Computed values

Q: What does SevenNet-0 (machine-learned potential) give for KVCl₆ (F-43m, no. 216) (under uniaxial strain of -1% in the [111] direction)?
A: The strain energy Es is 0.085 meV per atom and the uniaxial tensile stress (negative in compression) is -0.087 GPa.

Task: estimate the PBE+U result for Eu₂Co₃Ge₅ (Ibam, no. 72).
Answer: E_form -0.4 eV per atom

Q: What does SCAN give for La2FeNiO6 (R-3) (remark: doubtful: the run may have ended in a false, metastable or unconverged electronic or spin state)?
A: The average DOS within approximately ±0.2 eV of the Fermi level is 0.481 states/eV per atom, the spin polarization near the Fermi level is -100 % and the maximum spin magnetic moment on a single atom is 1.956 μB.

Task: estimate the PBEsol result for Cd₃Hg₃S₂Te₄ (P3m1, no. 156).
Answer: average volume per atom 31 Å³/atom